Simulation summary

r²SCAN+U predicts that AuFeF6 [No. 148] has a conduction-band effective mass of 3.40 mₑ.